With SevenNet-l3i5 (machine-learned potential), we obtain for Zr₂Nb₅ [R3̄m] (remark: doubtful: it relaxed to a cell whose proportions differ from the given one's by over 8%) a lowest Γ-point phonon frequency excluding acoustic modes (imaginary reported as negative) of 92.82 cm^-1.
With DFT-HSE06, we obtain for Pb3SnO [Pm-3m] (on the lattice of Ca3SnO) a lowest Γ-point phonon frequency excluding acoustic modes (imaginary reported as negative) of 43.80 cm^-1.
Calculations on Ru3Ni2 [Cmmm] with PET-OMat-S (machine-learned potential) yield a lowest Γ-point phonon frequency excluding acoustic modes (imaginary reported as negative) of 99.92 cm^-1.
With DFT-r2SCAN, we obtain for HgCdC4N4S4 [I-4] (-1.5% uniaxial strain along [100]) a lowest Γ-point phonon frequency excluding acoustic modes (imaginary reported as negative) of 29.12 cm^-1, a mean high-frequency relative permittivity of 3.427 and an orientationally averaged refractive index in the long-wavelength limit of 1.851. In the lab, unstrained HgCdC4N4S4 (I-4) shows a refractive index of 1.8069 (single crystal, at 435.8 nm, along c, 293 K).